When the (100) surface plane of zirconium titanate [C2/m] (film thickness 5.1 Å) is calculated with PET-OMAD-S (machine-learned potential), the surface energy is 1.19 J/m². When a neutral v_{Nb} center in NbRbSe₃ [Pm] (simulation box of 30 atoms) is calculated with DFT-PBEsol (remark: doubtful), the net spin moment of the cell is 0.457 μB and the largest spin moment on one atom is 0.049 μB. We ran DFT-PBE on the (100) surface plane of Si₃CGe₂ [I4̄m2] (film thickness 3.6 Å) and found that its mean distance to the nearest neighbour is 2.100 Å, its distance between the film's outermost nuclei is 5.775 Å and its shortest distance between two atoms is 1.811 Å. We ran DFT-PBE on TaSiCSn [Pmm2] and found that its density of states within about 0.4 eV of the Fermi level is 0.504 states/eV per atom.